Relaxed structures from a DFT study of a C vacancy near the interface of SiO2 on 4H-SiC(11-20)

They can include metastable forms and reference structures, such as a clean host or a free molecule. Learned potentials proposed many of the starting structures, and made any amorphous part.

A periodic cell (C79H4O57Si106, charge +1, net moment 1 μB), relaxed in r2SCAN:
246
Lattice="10.6618 0 0 0 10.0772 0 0.455 0.5969 26.1351" pbc="T T T"
C 8.099 2.114 0.519
Si 2.806 0.159 0.619
C 2.832 2.081 0.571
C 6.417 9.52 0.626
Si 8.116 0.214 0.716
Si 4.57 5.195 0.723
C 4.554 7.081 0.674
C 10.052 7.222 0.741
Si 6.343 7.624 0.664
Si 1.024 2.634 0.761
Si 6.326 2.725 0.765
C 0.931 4.53 0.77
C 6.333 4.596 0.811
Si 9.919 5.352 0.776
C 1.09 9.515 0.757
Si 1.179 7.67 0.881
Si 9.018 2.727 2.127
Si 5.444 0.147 2.164
Si 0.124 0.17 2.219
Si 3.696 2.667 2.177
C 3.681 4.55 2.24
C 7.269 7.105 2.222
Si 9.045 7.769 2.229
C 3.671 9.616 2.198
C 9.013 9.656 2.228
C 5.459 2.035 2.255
C 0.119 2.054 2.254
C 9.023 4.617 2.26
Si 1.908 5.16 2.279
Si 7.245 5.221 2.301
Si 3.716 7.712 2.254
C 1.98 7.029 2.367
Si 2.795 0.162 3.744
C 2.788 2.054 3.735
C 8.128 2.082 3.714
C 6.352 9.61 3.727
Si 8.122 0.19 3.752
Si 1.007 2.675 3.783
Si 6.346 2.677 3.776
C 1.01 4.556 3.809
C 6.342 4.566 3.808
Si 4.571 5.193 3.778
Si 9.904 5.207 3.795
C 4.606 7.093 3.781
C 9.909 7.108 3.78
Si 1.029 7.713 3.813
Si 6.373 7.726 3.761
C 1.022 9.603 3.761
Si 0.125 0.159 5.298
Si 5.456 0.158 5.28
C 0.119 2.049 5.315
C 5.455 2.051 5.311
Si 3.677 2.674 5.284
Si 9.008 2.684 5.28
C 3.678 4.564 5.316
C 9.008 4.57 5.321
Si 1.905 5.193 5.325
Si 7.233 5.199 5.327
C 1.914 7.088 5.341
C 7.243 7.095 5.311
Si 3.69 7.715 5.308
Si 9.013 7.725 5.305
C 3.681 9.604 5.294
C 9.005 9.616 5.297
Si 8.116 0.161 6.83
C 2.786 2.049 6.831
C 8.115 2.054 6.831
Si 1.007 2.672 6.845
Si 6.338 2.675 6.846
Si 4.567 5.193 6.849
Si 9.897 5.196 6.844
C 9.9 7.093 6.845
Si 6.345 7.716 6.838
C 1.011 9.601 6.844
C 6.34 9.604 6.833
Si 2.789 10.232 6.833
C 1.009 4.56 6.858
C 6.34 4.564 6.862
C 4.571 7.088 6.852
Si 1.015 7.714 6.85
C 5.447 2.049 8.392
C 10.776 2.046 8.39
Si 3.67 2.67 8.369
Si 8.999 2.673 8.371
C 3.674 4.559 8.392
C 9.003 4.561 8.377
Si 1.899 5.186 8.382
Si 7.228 5.194 8.387
C 1.903 7.082 8.384
C 7.229 7.09 8.384
Si 3.677 7.709 8.38
Si 9.003 7.715 8.366
C 3.673 9.597 8.385
C 9.001 9.603 8.376
Si 5.449 10.233 8.373
Si 10.778 10.231 8.374
C 2.78 2.04 9.909
C 8.103 2.046 9.921
Si 1.001 2.662 9.922
Si 6.329 2.672 9.931
C 1.007 4.55 9.921
C 6.336 4.56 9.932
Si 4.565 5.187 9.925
Si 9.891 5.186 9.896
C 4.563 7.081 9.928
C 9.893 7.085 9.905
Si 1.007 7.708 9.893
Si 6.332 7.715 9.91
C 1.006 9.594 9.924
C 6.33 9.604 9.923
Si 2.785 10.223 9.921
Si 8.107 10.233 9.905
Si 3.667 2.659 11.438
C 8.989 4.55 11.422
Si 1.915 5.168 11.44
C 1.918 7.062 11.424
Si 8.986 7.722 11.412
C 10.753 2.035 11.478
C 5.445 2.056 11.493
Si 8.981 2.664 11.454
C 3.684 4.548 11.476
Si 7.214 5.192 11.461
C 7.219 7.09 11.452
Si 3.686 7.7 11.461
C 3.676 9.583 11.481
C 8.989 9.606 11.451
Si 5.444 10.24 11.464
Si 10.77 10.218 11.451
C 2.731 2.003 12.921
Si 9.9 5.193 12.901
C 9.878 7.078 12.93
Si 0.942 7.689 12.852
C 8.085 2.048 13.031
Si 1.006 2.665 12.993
C 1.024 4.557 12.975
C 6.355 4.581 13.047
Si 4.548 5.156 13.04
C 4.573 7.043 13.008
Si 6.366 7.734 12.989
C 1.012 9.555 13.015
C 6.31 9.626 13.008
Si 2.778 10.2 13.016
Si 8.092 10.225 12.995
Si 6.326 2.697 13.05
C 10.758 2.025 14.534
Si 3.542 2.58 14.455
Si 9.015 2.744 14.465
C 9.067 4.624 14.462
Si 7.296 5.305 14.525
C 7.297 7.168 14.524
Si 9.05 7.707 14.487
C 9.026 9.556 14.466
Si 10.732 10.2 14.505
C 5.344 2.062 14.575
C 3.644 4.504 14.617
Si 1.79 5.183 14.589
Si 3.948 7.719 14.579
C 3.752 9.548 14.559
Si 5.488 10.249 14.601
O 2.395 7.355 15.109
H 8.539 9.914 15.382
H 2.884 2.051 15.655
Si 10.268 5.383 15.725
O 9.865 6.975 15.755
O 6.281 9.515 15.845
O 0.519 2.543 15.863
O 5.46 2.719 15.886
O 6.409 5.021 15.866
O 4.877 7.313 15.861
O 0.656 9.491 15.855
O 3.179 9.637 15.945
O 8.622 2.449 16.05
Si 4.957 4.303 16.015
Si 6.416 7.872 16.025
Si 1.934 8.584 16.189
Si 9.936 2.915 16.92
O 10.069 4.546 17.114
O 4.317 4.657 17.436
O 7.092 7.537 17.452
O 1.651 7.727 17.497
O 9.949 2.209 18.335
Si 4.538 4.339 19.004
Si 7.241 8.166 18.957
O 8.663 8.952 19.004
Si 1.746 7.879 19.11
O 5.896 9.054 19.145
O 3.999 2.867 19.291
O 6.106 4.409 19.349
O 3.331 8.096 19.318
O 0.68 9.037 19.475
O 3.81 10.487 19.664
Si 9.409 2.228 19.867
O 7.847 2.581 19.943
O 3.728 5.387 19.896
Si 4.474 9.064 19.913
O 1.393 6.548 19.959
Si 9.854 9.311 20.064
O 7.275 7.12 20.174
Si 3.33 1.792 20.266
O 1.733 2.016 20.259
O 9.689 0.774 20.464
Si 6.919 3.731 20.58
O 10.219 3.297 20.756
Si 2.488 5.743 20.863
Si 1.031 3.005 21.335
O 7.781 4.874 21.307
O 9.72 8.492 21.43
O 1.81 4.415 21.452
O 4.688 8.675 21.461
Si 7.228 6.354 21.601
O 5.903 3.176 21.68
O 3.725 1.865 21.824
O 3.074 6.646 22.072
O 5.705 6.355 22.163
Si 4.479 7.384 22.419
Si 5.042 2.244 22.662
O 1.021 2.292 22.795
O 8.165 6.983 22.753
Si 8.989 8.366 22.855
O 5.881 0.928 23.012
O 7.956 9.558 23.167
Si 7.176 0.663 23.942
O 8.073 2.02 23.928
O 4.483 7.894 23.943
O 4.598 2.997 24.008
O 10.044 3.765 24.05
O 10.147 8.285 23.982
Si 0.86 3.123 24.172
O 2.23 4.008 24.341
O 7.591 4.558 24.431
Si 8.643 3.299 24.743
Si 3.655 3.681 25.113
Si 3.979 8.352 25.394
Si 10.307 8.985 25.419
O 6.467 10.484 25.403
O 4.304 5.117 25.539
Si 7.766 5.793 25.5
O 7.446 7.418 25.466
O 0.975 9.955 25.531
O 3.878 9.991 25.484
O 9.151 10.116 25.532
O 0.759 2.442 25.64
H 6.009 2.883 25.739
O 9.376 5.652 25.675
O 2.485 7.744 25.699
H 1.913 5.526 26.036

A periodic cell (C79H4O57Si106, charge +1, net moment 1 μB), relaxed in r2SCAN:
246
Lattice="10.6618 0 0 0 10.0772 0 0.455 0.5969 26.1351" pbc="T T T"
C 8.109 2.107 0.519
Si 2.819 0.156 0.615
C 2.843 2.076 0.567
C 6.429 9.515 0.634
Si 8.129 0.208 0.718
Si 4.582 5.188 0.71
C 4.566 7.077 0.653
C 10.066 7.216 0.737
Si 6.357 7.619 0.661
Si 1.036 2.628 0.759
Si 6.338 2.721 0.764
C 0.945 4.524 0.764
C 6.346 4.593 0.808
Si 9.933 5.346 0.772
C 1.103 9.509 0.752
Si 1.193 7.663 0.873
Si 9.035 2.721 2.126
Si 5.462 0.141 2.169
Si 0.141 0.164 2.217
Si 3.713 2.661 2.172
C 3.698 4.544 2.23
C 7.286 7.1 2.218
Si 3.733 7.706 2.241
Si 9.062 7.763 2.228
C 3.689 9.61 2.192
C 9.03 9.65 2.229
C 0.135 2.047 2.253
C 5.475 2.029 2.255
C 9.04 4.612 2.257
Si 1.925 5.154 2.272
Si 7.263 5.216 2.298
C 1.998 7.023 2.357
Si 2.815 0.156 3.74
C 2.809 2.048 3.731
C 8.15 2.076 3.715
C 6.373 9.604 3.729
Si 8.143 0.183 3.756
Si 1.028 2.669 3.781
Si 6.368 2.671 3.775
C 1.031 4.549 3.803
C 6.364 4.56 3.806
Si 4.593 5.187 3.768
Si 9.925 5.201 3.793
C 4.627 7.087 3.766
C 9.929 7.102 3.779
Si 1.05 7.707 3.806
Si 6.394 7.72 3.759
C 1.043 9.597 3.758
Si 0.15 0.153 5.299
Si 5.482 0.151 5.281
C 0.145 2.042 5.316
C 5.482 2.044 5.312
Si 3.703 2.667 5.279
Si 9.034 2.678 5.282
C 3.704 4.557 5.306
C 9.034 4.564 5.322
Si 1.929 5.187 5.317
Si 7.259 5.192 5.325
C 1.937 7.083 5.329
C 7.267 7.088 5.309
Si 3.714 7.708 5.294
Si 9.038 7.718 5.309
C 3.706 9.597 5.288
C 9.031 9.609 5.301
C 2.816 2.041 6.826
C 8.146 2.048 6.836
Si 1.038 2.666 6.844
Si 6.37 2.668 6.845
Si 4.597 5.185 6.837
Si 9.928 5.19 6.847
C 4.598 7.079 6.832
Si 1.042 7.708 6.842
Si 6.372 7.707 6.839
C 1.039 9.596 6.846
C 6.371 9.596 6.833
Si 2.818 10.224 6.826
Si 8.146 10.232 6.837
C 1.04 4.553 6.851
C 6.372 4.557 6.862
C 9.926 7.088 6.851
C 0.148 2.041 8.392
C 5.485 2.04 8.394
Si 3.706 2.66 8.361
Si 9.037 2.668 8.376
C 3.71 4.549 8.378
C 9.04 4.555 8.385
Si 1.932 5.183 8.372
Si 7.267 5.186 8.387
C 1.925 7.079 8.368
C 7.26 7.081 8.387
Si 3.707 7.697 8.358
Si 9.028 7.708 8.38
C 3.709 9.585 8.375
C 9.034 9.597 8.386
Si 0.147 10.229 8.38
Si 5.487 10.222 8.373
C 2.814 2.022 9.898
C 8.155 2.042 9.935
Si 1.038 2.658 9.924
Si 6.38 2.664 9.928
C 1.044 4.543 9.908
C 6.391 4.551 9.937
Si 4.613 5.169 9.906
Si 9.93 5.184 9.909
C 4.614 7.064 9.888
C 9.899 7.082 9.928
Si 1.015 7.704 9.88
Si 6.38 7.699 9.923
C 1.032 9.595 9.933
C 6.38 9.59 9.924
Si 2.812 10.21 9.901
Si 8.159 10.224 9.926
C 1.917 7.073 11.349
Si 3.712 2.643 11.412
C 3.723 4.513 11.437
Si 1.956 5.179 11.408
Si 3.683 7.654 11.381
Si 5.485 10.225 11.443
C 5.488 2.039 11.481
C 10.811 2.046 11.502
Si 9.038 2.672 11.47
C 9.066 4.564 11.463
Si 7.277 5.186 11.473
C 7.221 7.084 11.518
Si 9.056 7.709 11.495
C 3.717 9.556 11.454
C 9.044 9.597 11.49
Si 10.83 10.225 11.488
C 2.799 1.979 12.915
Si 2.828 10.21 12.935
C 8.127 2.039 13.035
Si 1.071 2.703 13.016
Si 6.37 2.673 13.034
C 1.142 4.586 12.993
C 6.415 4.559 13.036
Si 4.614 5.094 12.99
Si 10.006 5.219 12.962
C 4.353 6.955 12.987
C 10.039 7.1 13.034
Si 1.232 7.711 12.969
Si 6.237 7.708 13.046
C 6.328 9.604 13.001
Si 8.141 10.213 13.023
C 1.103 9.591 13.075
C 2.914 7.043 13.895
Si 3.606 2.533 14.45
Si 2.205 5.32 14.407
O 3.839 9.622 14.394
Si 9.041 2.762 14.468
C 9.096 4.647 14.494
Si 7.313 5.308 14.526
C 7.238 7.178 14.539
Si 9.04 7.714 14.522
C 9.085 9.566 14.52
Si 5.516 10.237 14.529
C 5.392 2.001 14.557
C 10.794 2.085 14.551
C 3.803 4.382 14.575
Si 10.799 10.268 14.572
Si 3.406 8.088 15.276
H 8.585 9.94 15.422
H 2.938 1.972 15.642
O 1.111 5.479 15.616
O 6.182 9.524 15.821
O 0.498 2.603 15.896
O 5.544 2.635 15.873
O 6.44 5.005 15.881
Si 10.144 5.412 15.867
O 9.662 6.985 15.894
O 8.61 2.401 16.027
Si 5.025 4.22 16
O 4.741 7.484 15.995
Si 6.341 7.877 16.037
O 0.767 9.838 16.045
Si 1.335 8.312 16.214
Si 9.888 2.89 16.942
O 9.891 4.515 17.198
O 4.324 4.579 17.393
O 7.06 7.55 17.441
O 1.11 7.552 17.609
O 9.907 2.146 18.343
Si 4.447 4.363 18.991
Si 7.16 8.166 18.956
O 8.543 9.018 19.022
Si 1.531 7.882 19.144
O 3.128 8.154 19.106
O 5.753 8.963 19.094
O 3.921 2.9 19.335
O 5.996 4.485 19.398
O 0.568 9.12 19.527
O 3.76 10.499 19.604
O 3.569 5.446 19.783
Si 4.307 9.02 19.812
Si 9.332 2.247 19.859
O 7.782 2.655 19.86
O 1.279 6.629 20.13
Si 9.73 9.362 20.096
O 7.253 7.134 20.179
Si 3.273 1.773 20.267
O 1.672 1.966 20.271
O 9.535 0.811 20.53
Si 6.851 3.76 20.57
O 10.168 3.297 20.749
Si 2.409 5.731 20.88
Si 0.973 2.971 21.331
O 7.732 4.876 21.311
O 1.773 4.369 21.423
O 9.628 8.499 21.433
O 4.469 8.601 21.358
Si 7.202 6.362 21.604
O 5.87 3.144 21.668
O 3.697 1.81 21.82
O 5.676 6.382 22.144
O 3.052 6.528 22.129
Si 4.414 7.36 22.4
Si 5.012 2.211 22.652
O 0.987 2.272 22.796
O 8.139 6.963 22.771
Si 8.952 8.352 22.88
O 5.859 0.903 23.015
O 7.917 9.533 23.207
O 8.057 2.013 23.926
O 4.46 7.927 23.903
Si 7.153 0.661 23.954
O 4.587 2.976 23.996
O 10.137 8.28 23.979
O 10.04 3.754 24.052
Si 0.856 3.11 24.172
O 2.229 3.991 24.33
O 7.596 4.552 24.431
Si 8.639 3.288 24.742
Si 3.656 3.672 25.104
Si 3.984 8.355 25.376
Si 10.315 8.979 25.416
O 6.462 10.494 25.421
O 4.315 5.107 25.526
Si 7.78 5.787 25.498
O 7.463 7.413 25.464
O 0.986 9.948 25.526
O 3.884 9.991 25.475
O 9.163 10.114 25.534
O 0.764 2.434 25.643
H 6.016 2.886 25.739
O 9.389 5.646 25.671
O 2.495 7.739 25.688
H 1.926 5.518 26.029

A periodic cell (C79H4O57Si106, charge +2), relaxed in r2SCAN:
246
Lattice="10.6618 0 0 0 10.0772 0 0.455 0.5969 26.1351" pbc="T T T"
C 8.109 2.121 0.519
Si 2.811 0.167 0.617
C 2.839 2.088 0.577
C 6.426 9.525 0.619
Si 8.125 0.221 0.708
Si 4.578 5.2 0.716
C 4.559 7.088 0.664
C 10.056 7.23 0.737
Si 6.35 7.631 0.659
Si 1.034 2.646 0.769
Si 6.337 2.732 0.763
C 0.941 4.541 0.777
C 6.342 4.603 0.811
Si 9.928 5.361 0.776
C 1.093 9.524 0.755
Si 1.182 7.679 0.882
Si 9.028 2.739 2.126
Si 0.131 0.182 2.217
Si 5.452 0.158 2.157
Si 3.706 2.678 2.177
C 3.69 4.561 2.24
C 7.275 7.115 2.224
Si 3.723 7.723 2.248
Si 9.05 7.78 2.225
C 3.679 9.626 2.197
C 9.019 9.667 2.228
C 5.468 2.046 2.257
C 0.128 2.066 2.263
C 9.032 4.629 2.264
Si 1.917 5.173 2.282
Si 7.254 5.231 2.3
C 1.987 7.043 2.373
Si 2.803 0.176 3.741
Si 8.129 0.204 3.749
C 2.798 2.068 3.74
C 8.138 2.097 3.719
C 6.36 9.624 3.728
Si 1.017 2.69 3.787
Si 6.356 2.691 3.775
C 1.019 4.571 3.819
C 6.351 4.58 3.814
Si 4.58 5.208 3.776
Si 9.913 5.222 3.797
C 4.613 7.108 3.781
C 9.916 7.123 3.784
Si 1.036 7.729 3.816
Si 6.38 7.74 3.759
C 1.03 9.618 3.766
Si 0.133 0.177 5.297
Si 5.465 0.175 5.277
C 0.129 2.067 5.326
C 5.465 2.068 5.317
Si 3.687 2.691 5.283
Si 9.018 2.702 5.282
C 3.688 4.581 5.322
C 9.018 4.588 5.331
Si 1.914 5.211 5.331
Si 7.242 5.216 5.328
C 7.251 7.112 5.316
Si 3.699 7.732 5.304
Si 9.021 7.743 5.305
C 3.689 9.62 5.297
C 9.014 9.633 5.302
C 1.922 7.106 5.353
Si 2.797 0.175 6.828
Si 8.124 0.182 6.829
C 2.795 2.069 6.838
C 8.125 2.075 6.841
Si 1.018 2.694 6.849
Si 6.348 2.694 6.847
Si 4.577 5.212 6.85
Si 6.354 7.736 6.837
C 6.349 9.623 6.838
C 1.02 4.582 6.876
C 6.35 4.583 6.872
Si 9.907 5.217 6.85
C 4.58 7.107 6.855
C 9.909 7.114 6.857
Si 1.022 7.736 6.857
C 1.019 9.623 6.853
C 5.457 2.07 8.401
C 10.785 2.073 8.404
Si 3.681 2.691 8.368
Si 9.008 2.698 8.376
C 3.684 4.58 8.403
C 9.014 4.585 8.395
Si 1.911 5.209 8.396
Si 7.238 5.215 8.392
C 1.915 7.106 8.41
C 7.239 7.111 8.394
Si 3.691 7.732 8.376
Si 9.011 7.739 8.37
C 3.681 9.618 8.387
C 9.008 9.627 8.386
Si 5.457 10.254 8.37
Si 10.784 10.259 8.372
C 2.787 2.064 9.915
C 8.113 2.074 9.935
Si 1.013 2.696 9.926
Si 6.338 2.693 9.935
C 6.348 4.582 9.948
Si 4.577 5.206 9.928
Si 9.9 5.212 9.91
C 4.575 7.101 9.927
C 9.904 7.112 9.925
Si 1.008 7.742 9.898
Si 6.348 7.737 9.912
C 1.008 9.627 9.936
C 6.337 9.624 9.93
Si 2.792 10.25 9.912
Si 8.11 10.26 9.906
C 1.02 4.585 9.956
Si 3.675 2.678 11.436
Si 3.706 7.725 11.445
Si 8.999 7.755 11.422
Si 10.758 10.278 11.439
C 5.449 2.073 11.501
C 10.762 2.087 11.495
Si 8.985 2.698 11.466
C 3.689 4.565 11.487
C 9.01 4.585 11.454
Si 1.929 5.193 11.477
Si 7.226 5.209 11.475
C 1.926 7.098 11.488
C 7.243 7.108 11.469
C 3.676 9.604 11.476
C 8.991 9.636 11.464
Si 5.447 10.259 11.462
Si 0.907 7.835 12.786
C 2.738 2.029 12.927
Si 9.919 5.225 12.941
C 8.091 2.069 13.043
Si 1.018 2.694 13.014
Si 4.558 5.151 13.043
C 4.592 7.034 12.966
C 9.922 7.118 12.99
Si 6.374 7.745 12.991
C 0.994 9.631 13.021
C 6.303 9.634 13.011
Si 2.775 10.233 12.994
Si 8.08 10.249 13.002
Si 6.328 2.699 13.059
C 1.059 4.618 13.052
C 6.359 4.584 13.064
Si 3.558 2.56 14.468
Si 9.012 2.766 14.479
C 9.069 4.649 14.488
Si 7.289 5.312 14.54
C 7.274 7.173 14.541
Si 3.902 7.701 14.479
Si 9.025 7.738 14.531
C 3.717 9.521 14.51
C 8.998 9.587 14.486
Si 10.7 10.241 14.527
C 5.353 2.047 14.586
C 10.762 2.061 14.555
Si 5.463 10.23 14.6
C 3.66 4.485 14.653
Si 1.821 5.076 14.72
O 2.208 7.318 14.772
H 8.502 9.95 15.396
H 2.893 2.012 15.661
Si 10.231 5.396 15.784
O 9.863 6.994 15.782
O 4.767 7.269 15.795
O 0.515 2.621 15.868
O 5.48 2.692 15.9
O 6.409 5.017 15.883
O 0.605 9.466 15.854
O 3.116 9.495 15.882
O 6.199 9.472 15.858
Si 6.321 7.829 16.029
O 8.621 2.46 16.058
Si 4.975 4.272 16.054
Si 1.843 8.486 16.09
Si 9.917 2.934 16.952
O 10.025 4.566 17.164
O 1.668 7.544 17.352
O 4.32 4.621 17.462
O 6.98 7.471 17.451
O 9.94 2.209 18.345
Si 4.556 4.274 19.031
Si 1.742 7.756 18.993
Si 7.178 8.12 18.953
O 8.62 8.868 18.963
O 5.857 9.046 19.121
O 3.319 8.035 19.185
O 4.001 2.802 19.284
O 6.131 4.329 19.334
O 0.632 8.886 19.315
O 3.715 10.421 19.628
Si 9.409 2.162 19.887
O 3.767 5.321 19.939
O 1.421 6.442 19.87
Si 4.418 9.014 19.86
O 7.849 2.511 19.995
Si 9.845 9.21 19.993
O 7.203 7.085 20.173
Si 3.314 1.736 20.263
O 1.722 1.985 20.268
O 9.724 0.681 20.382
Si 6.926 3.687 20.6
O 10.202 3.217 20.803
Si 2.488 5.685 20.855
O 7.765 4.856 21.311
Si 1.028 2.958 21.362
O 9.74 8.43 21.386
O 4.62 8.618 21.404
O 1.791 4.376 21.455
Si 7.197 6.332 21.613
O 5.88 3.164 21.687
O 3.738 1.795 21.811
O 3.035 6.617 22.058
O 5.679 6.335 22.186
Si 4.44 7.358 22.409
Si 5.038 2.206 22.663
O 8.149 6.989 22.736
O 1.042 2.258 22.825
Si 9.006 8.355 22.824
O 5.899 0.903 23.003
O 7.999 9.572 23.129
Si 7.201 0.654 23.93
O 8.078 2.024 23.925
O 4.447 7.906 23.919
O 4.582 2.959 24.006
O 10.055 3.76 24.044
O 10.156 8.286 23.963
Si 0.869 3.117 24.184
O 2.234 4.008 24.347
O 7.601 4.564 24.428
Si 8.652 3.303 24.738
Si 3.661 3.675 25.111
Si 3.976 8.361 25.385
Si 10.314 8.987 25.403
O 6.483 10.47 25.388
O 4.321 5.109 25.532
Si 7.777 5.798 25.499
O 7.458 7.423 25.465
O 0.979 9.962 25.529
O 3.884 9.999 25.483
O 9.156 10.118 25.523
O 0.76 2.45 25.657
H 6.017 2.883 25.74
O 9.387 5.651 25.676
O 2.488 7.75 25.704
H 1.925 5.534 26.042

A periodic cell (C79H4O57Si106), relaxed in r2SCAN:
246
Lattice="10.6618 0 0 0 10.0772 0 0.455 0.5969 26.1351" pbc="T T T"
C 8.094 2.105 0.521
Si 2.805 0.148 0.62
C 2.83 2.071 0.565
C 6.411 9.513 0.634
Si 8.11 0.205 0.724
Si 4.566 5.187 0.729
C 4.552 7.072 0.68
C 10.052 7.212 0.744
Si 6.34 7.616 0.669
Si 1.019 2.62 0.754
Si 6.321 2.716 0.767
C 0.925 4.518 0.764
C 6.328 4.587 0.81
Si 9.914 5.342 0.776
C 1.089 9.504 0.758
Si 1.179 7.658 0.88
Si 9.014 2.715 2.128
Si 5.441 0.135 2.172
Si 0.121 0.157 2.221
C 0.114 2.04 2.246
Si 3.691 2.654 2.178
C 3.676 4.537 2.238
C 7.267 7.093 2.221
Si 9.042 7.756 2.234
C 3.668 9.604 2.198
C 9.01 9.643 2.23
C 5.454 2.022 2.253
C 9.018 4.605 2.256
Si 1.903 5.146 2.277
Si 7.241 5.209 2.302
Si 3.713 7.7 2.26
C 1.978 7.015 2.364
Si 2.79 0.148 3.748
C 2.783 2.039 3.73
C 8.123 2.068 3.709
C 6.348 9.596 3.728
Si 8.118 0.175 3.757
Si 1.002 2.66 3.781
Si 6.341 2.663 3.777
C 1.005 4.54 3.801
C 6.338 4.552 3.804
Si 4.567 5.179 3.78
Si 9.899 5.192 3.794
C 4.603 7.079 3.78
C 9.906 7.093 3.778
Si 1.026 7.698 3.813
Si 6.37 7.712 3.765
C 1.019 9.588 3.758
Si 0.121 0.141 5.301
Si 5.452 0.142 5.285
C 0.114 2.031 5.307
C 5.45 2.035 5.307
Si 3.672 2.658 5.286
Si 9.003 2.667 5.281
C 3.673 4.548 5.31
C 9.002 4.553 5.312
Si 1.899 5.176 5.321
Si 7.228 5.183 5.327
C 1.91 7.071 5.332
C 7.24 7.079 5.307
Si 3.686 7.699 5.312
Si 9.01 7.708 5.308
C 3.677 9.588 5.292
C 9.002 9.598 5.294
C 2.78 2.031 6.825
C 8.109 2.034 6.823
Si 1.001 2.652 6.844
Si 6.333 2.657 6.847
C 1.003 4.539 6.842
Si 4.561 5.176 6.849
Si 9.892 5.177 6.84
C 4.568 7.071 6.849
C 9.897 7.073 6.837
Si 1.013 7.694 6.85
Si 6.341 7.698 6.842
C 1.008 9.582 6.84
C 6.336 9.586 6.83
Si 2.785 10.213 6.838
Si 8.113 10.219 6.834
C 6.334 4.546 6.854
C 5.441 2.031 8.385
C 10.769 2.02 8.379
Si 3.664 2.652 8.37
Si 8.994 2.651 8.37
C 3.668 4.541 8.381
C 8.995 4.539 8.361
Si 1.891 5.164 8.37
Si 7.221 5.176 8.385
C 1.898 7.059 8.369
C 7.225 7.072 8.378
Si 3.671 7.689 8.386
Si 9.002 7.692 8.368
C 3.67 9.578 8.382
C 8.998 9.58 8.371
Si 5.445 10.214 8.377
Si 10.776 10.206 8.381
C 2.776 2.02 9.903
C 8.096 2.022 9.91
Si 0.991 2.629 9.922
Si 6.324 2.655 9.929
C 0.996 4.517 9.887
C 6.326 4.543 9.918
Si 4.556 5.171 9.923
Si 9.885 5.162 9.885
C 4.562 7.066 9.928
C 9.889 7.059 9.892
Si 1.01 7.677 9.897
Si 6.33 7.698 9.913
C 1.007 9.564 9.918
C 6.33 9.587 9.919
Si 2.782 10.202 9.929
Si 8.109 10.209 9.909
Si 3.66 2.646 11.44
Si 8.98 2.634 11.448
C 8.969 4.52 11.391
Si 1.9 5.14 11.407
Si 7.206 5.179 11.45
C 1.917 7.029 11.386
C 7.214 7.077 11.447
Si 8.996 7.693 11.419
C 8.993 9.577 11.447
C 5.44 2.045 11.485
C 10.747 1.982 11.469
C 3.679 4.535 11.463
Si 3.67 7.683 11.47
C 3.677 9.57 11.48
Si 5.441 10.229 11.465
Si 10.789 10.155 11.475
C 2.721 1.99 12.915
C 0.982 4.505 12.9
Si 9.879 5.158 12.87
C 9.887 7.041 12.907
C 8.077 2.035 13.024
Si 0.993 2.652 12.977
Si 6.317 2.701 13.043
C 6.349 4.586 13.03
Si 4.538 5.17 13.035
C 4.557 7.061 13.038
Si 1.038 7.495 12.967
Si 6.358 7.733 12.99
C 1.044 9.465 13.033
C 6.312 9.627 13.004
Si 2.779 10.18 13.031
Si 8.099 10.21 12.991
Si 3.511 2.635 14.439
C 9.054 4.607 14.443
Si 1.728 5.446 14.383
C 9.046 9.536 14.447
C 10.752 1.999 14.513
Si 9.014 2.733 14.456
Si 7.298 5.306 14.513
C 7.313 7.173 14.508
Si 9.071 7.687 14.455
Si 10.755 10.171 14.484
C 5.318 2.091 14.562
C 3.617 4.561 14.573
C 3.772 9.575 14.587
Si 5.497 10.278 14.597
Si 3.964 7.74 14.655
O 2.51 7.417 15.373
H 8.57 9.891 15.368
H 2.862 2.12 15.648
Si 10.307 5.391 15.662
O 9.842 6.972 15.751
O 6.332 9.56 15.83
O 0.525 2.483 15.852
O 5.43 2.766 15.865
O 6.398 5.042 15.851
O 4.954 7.357 15.901
O 0.673 9.534 15.869
O 8.628 2.448 16.049
Si 4.924 4.356 15.969
Si 6.483 7.917 16.012
O 3.206 9.773 15.968
Si 1.984 8.7 16.267
Si 9.963 2.913 16.889
O 10.127 4.54 17.06
O 4.309 4.694 17.413
O 7.16 7.609 17.453
O 1.622 7.934 17.616
O 9.969 2.228 18.325
Si 4.524 4.372 18.971
Si 7.287 8.22 18.957
O 8.708 9.013 19.033
Si 1.759 7.982 19.208
O 5.929 9.092 19.172
O 4.048 2.875 19.264
O 6.081 4.485 19.363
O 3.36 8.112 19.416
O 0.734 9.155 19.646
O 3.822 10.51 19.7
Si 9.409 2.284 19.84
O 7.845 2.643 19.884
O 3.669 5.379 19.87
O 1.375 6.628 20.012
Si 4.514 9.099 19.952
Si 9.865 9.391 20.121
O 1.754 2.091 20.237
O 7.318 7.165 20.173
Si 3.346 1.836 20.253
O 9.66 0.853 20.508
Si 6.918 3.773 20.553
O 10.221 3.356 20.729
Si 2.475 5.785 20.868
Si 1.027 3.056 21.319
O 7.798 4.899 21.285
O 1.784 4.473 21.484
O 9.688 8.552 21.467
O 4.745 8.717 21.504
Si 7.249 6.377 21.583
O 5.941 3.188 21.676
O 3.729 1.932 21.816
O 5.723 6.368 22.139
O 3.105 6.672 22.07
Si 4.509 7.402 22.422
Si 5.052 2.28 22.654
O 1.011 2.315 22.768
O 8.172 6.978 22.761
Si 8.967 8.374 22.883
O 5.864 0.951 23.021
O 7.912 9.541 23.207
O 8.071 2.012 23.933
Si 7.151 0.671 23.955
O 4.612 3.031 24.002
O 4.508 7.879 23.958
O 10.134 8.28 23.997
O 10.038 3.761 24.054
Si 0.858 3.122 24.16
O 2.229 4.002 24.337
O 7.587 4.549 24.432
Si 8.639 3.292 24.748
Si 3.653 3.682 25.112
Si 3.981 8.34 25.4
Si 10.303 8.978 25.431
O 6.453 10.496 25.418
O 4.293 5.12 25.544
Si 7.759 5.785 25.501
O 7.439 7.41 25.467
O 0.973 9.945 25.532
O 3.875 9.979 25.483
O 9.149 10.111 25.541
O 0.761 2.43 25.625
H 6.005 2.882 25.739
O 9.37 5.648 25.674
O 2.485 7.735 25.695
H 1.906 5.515 26.031
